## O-O bond scission in adsorbed O2 to give 2 O* on Ru(10-15) precovered by 8.9 O nm⁻², 1.35 nm² of surface per periodic cell
harmonic transition-state theory on RPBE//rev-vdW-DF2 results
remark: the layer rearranges into a higher form than its reference, and a lower one may exist; the search may have missed a lower arrangement of the layer
base-10 logarithm of the per-site reverse rate constant in s⁻¹ at 300 °C and unit coverages: -8.5

## HCOOH(ads) → HCO(ads) + OH(ads) on EtCp-precovered Ir(111) (1.2 (EtCp) per nm²), 1.61 nm² of surface per periodic cell
harmonic transition-state theory on RPBE//rev-vdW-DF2 results
base-10 logarithm of the per-site reverse rate constant in s⁻¹ at 300 °C and unit coverages: 9.4

## Rh–ring bond cleavage in Rh(cyclo[CCHCHCHCH])(CH2CHCHCH2)* on Rh(100) to give adsorbed Rh(CH2CHCHCH2) and adsorbed cyclo[CCHCHCHCH]
harmonic transition-state theory on optB88-vdW//rev-vdW-DF2 results
remark: the same calculation in rev-vdW-DF2 missed its lab check on barriers
base-10 logarithm of the per-site reverse rate constant in s⁻¹ at 300 °C and unit coverages: 11.4